Formula & Symmetry & System & Method & Remark & Result \\
\hline
Sc₆NiMgO₁₂ & R3̄, #148 & - & r²SCAN & - & shear modulus 82 GPa; Young's modulus 213 GPa \\
CdTlAsSe₃ & Pmn2₁, #31 & (010) surface plane & r2SCAN+rVV10 & may be polar & surface energy 0.38 J/m2 \\
Ti₂HfO₆ & I4₁/amd, #141 & (101) surface plane & r2SCAN+rVV10 & - & surface energy 0.98 J/m2 \\
FeCu₂GeS₄ & I4̄2m, #121 & - & r2SCAN+U & - & magnetic moment 0.00 μB/atom \\